First-principles data

## LiCu2Sn (P63/mmc, #194), (10-10)-oriented surface, 3.6 Å film
LDA results
average nearest-neighbour interatomic distance: 2.430 Å
vertical distance between the film's topmost and bottommost nuclei: 2.509 Å
minimum atomic pair distance r_min: 2.365 Å